MgPtGa3 (I4mm), (100) surface, 7.6 Å film
functional: MS-B86bl
work function: 3.67 eV

GaAl3As4 (P3m1), neutral Ga-on-As antisite (site 4 of 4), 32-atom simulation cell
functional: mBJ
largest spin moment on one atom: 0.000 μB

CdHg4ZnS6(0 1 0) surface (Cm), thickness t = 6.1 Å
functional: HSE06 hybrid DFT
calculated smallest direct gap: 2.109 eV

In2Ga2SSe3 (Pm), atomically thin sheet, 2-layer
functional: r2SCAN+D3(BJ)
remark: doubtful
electron affinity: 4.35 eV

211 MAX phase Nb2AlC, Lu substituting for Nb, 1 out of 16
functional: mBEEF
density of states within about 0.4 eV of the Fermi level: 0.349 states/eV per atom

K2LiBO3 (P1), N substituting for O (site 3 of 3), 1 out of 18
functional: WC
net spin moment of the cell: 1 μB
largest spin moment on one atom: 0.734 μB

ZrTaC2 (R-3m), vanadium substituting for Zr, 1 out of 8
functional: DFT (PBEsol)
density of states within about 0.4 eV of the Fermi level: 0.308 states/eV per atom

MgZn3Sn2O8 (C2/m), neutral Zn monovacancy (6-fold site), 28-atom simulation cell
functional: mBEEF
net spin moment of the cell: 2 μB
largest spin moment on one atom: 0.229 μB

Na2ScSbS4 (P2/m)
functional: DFT (PBEsol)
mean distance from S to its 6 nearest neighbours: 2.767 Å

SbSeI (P21/c), Te substituting for I, 1 in 12
functional: SevenNet-0+D3(BJ) (machine-learned potential)
substitution energy: 1.11 eV

Y6C2PS3 (C2/m)
functional: DFT (PBEsol)
volume: 19.4 Å³ per atom

In2GaAs2Sb (P-3m1), (10-10) surface, 6.8 Å film
functional: HSE06 hybrid DFT
calculated band gap: 0.00 eV

CuAl2PSe2 (F222)
functional: HSE06 hybrid DFT
remark: doubtful: the result may have an error that comes from the set-up or the analysis
mean electron mass: 0.38 electron masses

Ti4GaAlN2(11-20) surface (P-6m2), thickness t = 7.4 Å
functional: HSE06 hybrid DFT
calculated band gap: 0.00 eV

BaYB12 (P4/mmm), neutral Y self-interstitial, 28-atom host supercell, chemical potentials taken from the elemental phases
functional: r2SCAN+rVV10+SOC
defect formation energy: 5.42 eV

Th2S3-type Ti2O3, Pb substituting for Ti (site 2 of 2), 1 out of 16
functional: DFT (PBEsol)
substitution energy: 7.80 eV

MgTi (P4/nmm), Mn substituting for Mg, 1 out of 18
functional: r2SCAN meta-GGA
remark: doubtful
net spin moment of the cell: 3.485 μB

ZrPb (Pnma)
functional: DFT (PBEsol)
volume: 23.9 Å³ per atom

Mg3Pt4Zn (I4/mmm), neutral Mg-on-Zn antisite, 32-atom simulation cell
functional: HSE06 hybrid DFT
density of states within about 0.4 eV of the Fermi level: 0.200 states/eV per atom

Zn4SiGe3O12 (P-1)
functional: GW (G0W0 from r2SCAN)
calculated band gap: 4.62 eV

WO3 (Pm-3m), Re substituting for W, 25% Re
functional: LAK
calculated widest gap near the Fermi level: 0.743 eV
calculated gap between filled and empty levels: 0.000 eV
lab value: undoped WO3 (monoclinic, P21/c): band gap 2.8 eV

Mn4FeNi5(1 1 0) surface (P4/mmm), thickness t = 7.7 Å
functional: r2SCAN meta-GGA
surface energy: 2.02 J/m²

WAlN2 (P3m1), neutral N self-interstitial, 32-atom simulation cell
functional: HSE06 hybrid DFT
density of states within about 0.4 eV of the Fermi level: 0.123 states/eV per atom

BaInGaO4 (Imma)
functional: r2SCAN meta-GGA
energy of formation: -2.13 eV per atom